DFT results

formula	system	method	remark	energy change from the stoichiometric interface (relative to N2 at 0 K, uncorrected) [eV per N added]
wurtzite Al0.67Sc0.33N(0001) thin-film capacitor with its top and bottom Mo(110) electrodes shorted together	8 cation planes thick, ordered alloy with zigzag chains of the rarer cation, bcc Mo strained to fit the film, abrupt single-domain model, with 1/3 N added for each outermost cation at its top interface, polarized toward the top interface	PBEsol on r²SCAN+rVV10 geometries	not checked against measurements; includes any change in the interface's reconstruction	-2.00
wurtzite AlN(0001) thin-film capacitor with its top and bottom Pt(111) electrodes shorted together	8 cation planes thick, fcc Pt strained to fit the film, abrupt single-domain model, with 1/3 N added for each outermost cation at its top interface, polarized toward the top interface	PBEsol with a finer k-mesh on r²SCAN+rVV10 geometries	not checked against measurements; an electrode reconstructed; an electrode reconstructed in the reference capacitor; includes any change in the interface's reconstruction	1.11
wurtzite Al0.67Sc0.33N(0001) thin-film capacitor with its top and bottom W(110) electrodes shorted together	8 cation planes thick, ordered alloy with zigzag chains of the rarer cation, bcc W strained to fit the film, abrupt single-domain model, with 1 N added for each outermost cation at its top interface, polarized toward the top interface	RPBE on r²SCAN+rVV10 geometries	not checked against measurements; includes any change in the interface's reconstruction	-1.22